DFT results

formula & symmetry & case & theory & mean transverse normal strain [%] \\
\hline
BaFe₂PAs & I4mm & +3.6% uniaxial strain along [110] & r²SCAN & -0.987 \\
Li₁₃Sn₅ & P3̄m1 & -1.6% uniaxial strain along [1-100] & r²SCAN & 0.228 \\
Ta₂NbCo₉ & P3̄m1 & -1.5% uniaxial strain along [11-20] & r²SCAN & 0.377 \\
YAl3O6 & R3 & -3.6% uniaxial strain along [0001] & LDA & 0.728 \\
SrLaFe₂O₆ & P4/mmm & +1% uniaxial strain along [001] & GGA-PBEsol & -0.271 \\
Sc₃InAlN₅ & R3m & -1% uniaxial strain along [1-100] & GGA-PBE & 0.246 \\
SnGeSi₄ & P3m1 & -1.5% uniaxial strain along [1-100] & GGA-PBE & 0.332 \\
Ti4AlN3 & P63/mmc & -1.5% uniaxial strain along [0001] & GGA-PBEsol & 0.345 \\
Hf₄CN₂ & I4̄m2 & -0.75% uniaxial strain along [110] & GGA-PBE & 0.227 \\
PtAg & P6̄m2 & +1.5% uniaxial strain along [0001] & GGA-PBEsol & -0.357 \\
LaNi4Cu & P-6m2 & +1% uniaxial strain along [0001] & GGA-PBEsol & -0.303 \\
HfZrNbN₃ & P3m1 & +3% uniaxial strain along [0001] & GGA-PBEsol & -0.901 \\